At the PBEsol level, PbPd₇ (space group No. 225) (at 2 GPa) shows a density of states within about 0.2 eV of the Fermi level of 1.252 states/eV per atom.

At the r2SCAN level, K2Au (space group P6/mmm) (on the lattice of K2Cu) shows a density of states within about 0.2 eV of the Fermi level of 0.372 states/eV per atom, a mean Fermi velocity of 6.491 10⁵ m/s, an elastic constant C11 of 9.06 GPa, an elastic constant C12 of 19.05 GPa, an elastic constant C13 of 0.98 GPa and an elastic constant C33 of 24.23 GPa.

At the WC level, SnAg₃ (space group No. 225) (on the lattice of Pd3Sn) shows a density of states within about 0.2 eV of the Fermi level of 0.206 states/eV per atom and a mean Fermi velocity of 12.64 10⁵ m/s.

According to r2SCAN, NbS (space group No. 187) (+2.25% biaxial strain in the (0001) plane, other dimensions held) has a density of states within about 0.2 eV of the Fermi level of 0.655 states/eV per atom, a mean Fermi velocity of 5.349 10⁵ m/s, an energy relative to the unstrained cell of 19.43 meV/atom and a mean in-plane stress, positive in tension of 8.282 GPa.

At the PBEsol+SOC level, LuIrSi3 (space group I4mm) shows a density of states within about 0.2 eV of the Fermi level of 0.267 states/eV per atom.

At the r2SCAN+rVV10 level, CoNiMo₂ (space group No. 123) (remark: doubtful) shows a density of states within about 0.2 eV of the Fermi level of 0.834 states/eV per atom and a mean Fermi velocity of 3.359 10⁵ m/s.

At the HSE06 level, CuCoIrTa (space group No. 216) shows a density of states within about 0.2 eV of the Fermi level of 0.089 states/eV per atom.

According to PBEsol+U, YSn3 (space group Pm-3m) (on the lattice of USn3) has a density of states within about 0.2 eV of the Fermi level of 0.530 states/eV per atom and a mean Fermi velocity of 7.462 10⁵ m/s.

At the HSE06 level, NiPd₂Si₄ (space group No. 12) (+1.6% uniaxial strain along [100], other dimensions held) shows a density of states within about 0.2 eV of the Fermi level of 0.269 states/eV per atom, an energy relative to the unstrained cell of 2.427 meV/atom and a uniaxial stress, positive in tension of 3.124 GPa.

According to vdW-DF-cx, Pt₂TaS₄Te₂ (space group No. 12) (+4.5% biaxial strain in the (001) plane) has a density of states within about 0.2 eV of the Fermi level of 0.536 states/eV per atom.

At the PBEsol level, Mo2S3 (space group P21/m) shows a density of states within about 0.2 eV of the Fermi level of 0.433 states/eV per atom.

At the MN15-L level, Co7In (space group Fm-3m) shows a density of states within about 0.2 eV of the Fermi level of 1.276 states/eV per atom, a spin polarisation near the Fermi level of -79.10 % and a largest spin moment on one atom of 2.022 μB.

At the PBEsol level, Rh₆VNb (space group No. 187) (on the lattice of NbVNi6) shows a density of states within about 0.2 eV of the Fermi level of 0.476 states/eV per atom.

At the MS-PBEl level, IrMnZr (space group No. 74) (+1.5% biaxial strain in the (001) plane) shows a density of states within about 0.2 eV of the Fermi level of 0.878 states/eV per atom and a largest spin moment on one atom of 2.826 μB.

According to PBEsol, HgIrS₄ (space group No. 10) has a density of states within about 0.2 eV of the Fermi level of 0.451 states/eV per atom, a shear modulus (Hill average) of 31.11 GPa, a Young's modulus (Hill average) of 79.65 GPa, a Poisson's ratio (Hill average) of 0.280, a longitudinal speed of sound in a polycrystal of 3.656 km/s and a transverse speed of sound in a polycrystal of 2.020 km/s.

According to revTPSS, ZrHf3N4 (space group Cmmm) has a density of states within about 0.2 eV of the Fermi level of 0.294 states/eV per atom.

According to PBEsol, RuWSc (space group No. 74) has a density of states within about 0.2 eV of the Fermi level of 0.780 states/eV per atom.

According to PBEsol+SOC, Sr2RuAlO6 (space group Fm-3m) (remark: not the ground state) has a density of states within about 0.2 eV of the Fermi level of 0.316 states/eV per atom, a largest spin moment on one atom of 1.542 μB and a largest orbital moment on one atom, in size of 0.031 μB.

According to LDA, FeSc₂Mg (space group No. 123) (-2% biaxial strain in the (001) plane) (remark: doubtful) has a density of states within about 0.2 eV of the Fermi level of 0.512 states/eV per atom and a mean Fermi velocity of 3.818 10⁵ m/s.

According to HSE12s, Ni₂Co₃CuTa₂ (space group No. 65) has a density of states within about 0.2 eV of the Fermi level of 0.253 states/eV per atom.

At the HSE06 level, Ti2Mo5Co (space group Pmmm) (+3% uniaxial strain along [100], other dimensions held) shows a density of states within about 0.2 eV of the Fermi level of 0.560 states/eV per atom, a spin polarisation near the Fermi level of 20.06 % and a largest spin moment on one atom of 1.838 μB.

According to r2SCAN+D3(BJ), IrLi₂Br₂Cl₄ (space group No. 2) (+1% biaxial strain in the (001) plane) has a density of states within about 0.2 eV of the Fermi level of 0.765 states/eV per atom, an energy relative to the unstrained cell of 0.685 meV/atom and a mean in-plane stress, positive in tension of 0.622 GPa.

According to optPBE-vdW, Cu₅TiAs (space group No. 123) (on the lattice of TiNi5As) has a density of states within about 0.2 eV of the Fermi level of 0.664 states/eV per atom.

At the PBEsol level, PtNi₄Ti₅ (space group No. 123) shows a density of states within about 0.2 eV of the Fermi level of 1.252 states/eV per atom.